Crystal	System	Method	Remark	Result
amorphous SiO2 slab bearing 4.1 OH per square nanometer of surface	band of the bend of OH bonded to Si (mixed with the Si-O stretch of OH bonded to Si; motion of the slab's own bonds; one mode per cell) at the reacting site after the step O-H* + (O)2HfCl2* → (O)3HfCl* + HCl (earlier: HfCl4 binds at O-H and loses Cl as HCl, then the grafted group loses Cl as HCl to another O-H), lateral cell size 1.5 nm²	PBEsol	such values missed their lab check in r2SCAN+rVV10; one small patch, and a learned potential made the glass; the product may have lower forms; less sure, as it couples to atoms that were held	band position (harmonic approximation) 819 1/cm
Si(001)-(2×1) surface terminated with hydrogen except at the reaction site	band of the wag of SiH2 bonded to two Si (mixed with the twist of SiH2 bonded to two Si; one mode per cell) at the reacting site after the step Si2H6(g) → Si2H5* + H* (at the two atoms of one dimer (bare Si and bare Si)), lateral cell size 2.4 nm²	r²SCAN+rVV10	the product may have lower forms	band position (harmonic approximation) 700 1/cm; harmonic frequency with H replaced by D 538 1/cm
beta-trisilicon tetranitride	B–Si defect pair (B_Si–Si_N), charge +2, C1 symmetry, local vibrational mode: the 2nd highest of 2, in a phonon gap	HSE06 at r²SCAN's lattice	its lab check passed, but had no case like this; may lie within the host's longitudinal optical band	harmonic wavenumber ν̃ 778 1/cm
OH-covered monoclinic HfO2(-111) (2.3 terminal OH nm⁻², 2.3 bridging OH nm⁻²)	band of the rock of CH2 bonded to C and S (mixed with the rock of CH3 bonded to C; one mode per cell) at the reacting site after the step OH* + EtSH → SEt* + H2O, lateral cell size 1.3 nm²	rev-vdW-DF2	such values missed their lab check in r2SCAN+rVV10; the product may have lower forms	band position (harmonic approximation) 743 1/cm